DFT results

Crystal	Space group	Case	Functional	Remark	Result
Zr8C4O3	C2/m	neutral O vacancy (site 1 of 2), 30-atom cell	DFT-HSE06	-	N(E) within ~0.4 eV of EF 0.272 states/eV per atom
Ag4Al3	Immm	neutral N interstitial, 35-atom cell	r2SCAN+D4	-	N(E) within ~0.4 eV of EF 0.259 states/eV per atom
CsCo3O6	C2/m, #12	neutral V_O center (site 1 of 2), supercell of 30 atoms	DFT-PBEsol	-	N(E) within ~0.4 eV of EF 0.736 states/eV per atom; spin polarization around the Fermi energy -52.02 %; total magnetic moment per cell 5.992 Bohr magnetons; maximum site-projected spin moment 0.595 Bohr magnetons
Y2RuNi3P4	P-4m2, #115	-	DFT-HSE06	-	N(E) within ~0.4 eV of EF 0.290 states/eV per atom
ScTiAl6	P4/mmm	Ga substituting for Al (next to 8 Al, 2 Sc and 2 Ti), 1 in 24	DFT-PBEsol	-	N(E) within ~0.4 eV of EF 0.421 states/eV per atom
W2Mo5CrN8	P3m1, #156	-	r2SCAN+rVV10	-	N(E) within ~0.4 eV of EF 0.443 states/eV per atom
MnFe2Si	Fm-3m, #225	-	DFT-PBEsol	-	N(E) within ~0.4 eV of EF 0.818 states/eV per atom; spin polarization around the Fermi energy 84.47 %; maximum site-projected spin moment 2.414 Bohr magnetons
HfFeIn5	Pmmm, #47	-	optPBE-vdW	-	N(E) within ~0.4 eV of EF 0.580 states/eV per atom; maximum site-projected spin moment 1.659 Bohr magnetons
Ti2Pd3Te8Se2	P3m1	Nb substituting for Ti (next to 3 Se and 3 Te), 1 in 6	r2SCAN+SOC	-	N(E) within ~0.4 eV of EF 0.568 states/eV per atom
Ca2YPt9	C2/m, #12	Hf_Ca center, 1-in-6 replacement	DFT-r2SCAN	-	N(E) within ~0.4 eV of EF 0.621 states/eV per atom
Si7C3Ge4	P1	-	DFT-r2SCAN	-	N(E) within ~0.4 eV of EF 0.070 states/eV per atom
Pd8Au3	C2/m, #12	-	GAM	-	N(E) within ~0.4 eV of EF 1.480 states/eV per atom
Zr3InN2	P63/mmc, #194	neutral Zr_In center, supercell of 36 atoms	SG4	-	N(E) within ~0.4 eV of EF 0.488 states/eV per atom
Mg3Y3IrPt2	P31m, #157	neutral Mg_Y center, supercell of 27 atoms	DFT-HSE06	-	N(E) within ~0.4 eV of EF 0.500 states/eV per atom
TaWN	P4/nmm, #129	Nb_Ta center, 1-in-8 replacement	DFT-PBEsol	-	N(E) within ~0.4 eV of EF 0.273 states/eV per atom
LaAg4In8	C2/m	-	DFT-r2SCAN	-	N(E) within ~0.4 eV of EF 0.349 states/eV per atom; VRH shear modulus G 17.79 GPa; Young's modulus E in the Hill approximation 48.85 GPa; ν_VRH 0.373
Mg2AuZn3	R-3m, #166	-	DFT (LDA)	-	N(E) within ~0.4 eV of EF 0.237 states/eV per atom
lanthanum vanadite	R-3c, #167	neutral vanadium-on-lanthanum antisite, supercell of 30 atoms	DFT-r2SCAN	not the ground state	N(E) within ~0.4 eV of EF 0.428 states/eV per atom; spin polarization around the Fermi energy 99.99 %; total magnetic moment per cell 14 Bohr magnetons; maximum site-projected spin moment 2.148 Bohr magnetons
V3Rh5	Amm2, #38	neutral v_Rh center (site 2 of 3), supercell of 32 atoms	DFT-r2SCAN	doubtful: the cells may be in different spin or electronic states, so their differences needn't come from the stated change	N(E) within ~0.4 eV of EF 0.850 states/eV per atom; total magnetic moment per cell 10.85 Bohr magnetons
NbVC	C2/m, #12	neutral v_C center (next to 4 Nb and 2 V), supercell of 36 atoms	DFT-PBEsol	-	N(E) within ~0.4 eV of EF 0.684 states/eV per atom
TaW3Mo3N7	Cm	neutral W vacancy (site 2 of 3), 42-atom cell	DFT-r2SCAN	-	N(E) within ~0.4 eV of EF 0.414 states/eV per atom
Ta3W5C3N5	Pm, #6	neutral V_N center (site 1 of 5), supercell of 32 atoms	DFT-HSE06	-	N(E) within ~0.4 eV of EF 0.332 states/eV per atom
Sn7Ge2Si5	Imm2, #44	In_Sn center (site 6 of 7), 1-in-14 replacement	DFT-r2SCAN	-	N(E) within ~0.4 eV of EF 0.114 states/eV per atom
Fe3Co8Ga5	R-3m, #166	neutral V_Fe center (site 1 of 2), supercell of 48 atoms	DFT-PBEsol	-	N(E) within ~0.4 eV of EF 0.610 states/eV per atom; spin polarization around the Fermi energy -5.14 %; total magnetic moment per cell 38.36 Bohr magnetons; maximum site-projected spin moment 2.735 Bohr magnetons